DFT results

[DFT-r2SCAN] (11-20) Cs2SiH6 surface (space group P-3m1), 8.6 Å thick: electron affinity (EA) = 1.64 eV
[evGW0@r2SCAN] Ba3CaSe4 (space group Cmmm), Sb_Se center (next to 5 Ba and 1 Ca), 1 of 16 replaced: calculated ε(lowest unoccupied) − ε(highest occupied) = 1.210 eV